Computed values

Compound & Space group & Functional & Remark & Highest zone-center phonon [cm⁻¹] \\
\hline
Mo$_{3}$Ru$_{4}$Ti & I4/mmm & PBEsol & without LO-TO splitting & 298 \\